{"compound": "anatase (titania)", "system": "pair made of H in an interstitial position and a substitutional N impurity at the O site, charge +1, spin 1/2, about Cs symmetry, nucleus: Ti with 5 O at 1.87 to 1.99 Å and 1 N at 2.07 Å, 2.07 Å from the atom with the most spin, mean of 2 alike", "method": "r2SCAN on HSE06 geometries", "remark": "this charge is never the stable one", "CQ(⁴⁷Ti) [MHz]": -19.0, "integrated spin magnetization in the atom's Voronoi volume [electrons]": -0.024}